{"compound": "adsorbate-free Ru(0001) against model SiOCH (methylated a-SiO₂, 2.8 Si-bound CH₃ and 1.4 OH per square nanometre)", "system": "initial uptake of bis(ethylcyclopentadienyl)ruthenium after the inhibitor (dimethylamino)trimethylsilane (100 Pa; a layer with a one-molecule gap in each cell wherever it stays, which leaves SiOCH with none), at 10 Pa precursor", "method": "transition-state theory on rev-vdW-DF2//r²SCAN+rVV10 (no better than guessing on published processes)", "remark": "this method missed its lab check on sticking probabilities; first steps on ideal surfaces, not a film's selectivity; one patch of a glass that a learned potential made; the limits are for a further step that takes 1 s or no time; the slab may have a lower form; this approach missed its lab check on selectivity; uptake on Ru(0001) may be too high; uptake on SiOCH may be too high", "lower limit of log10 of the uptake rate on Ru(0001) over that on SiOCH (150 °C)": 19.1, "upper limit of log10 of the uptake rate on Ru(0001) over that on SiOCH (150 °C)": 22.0}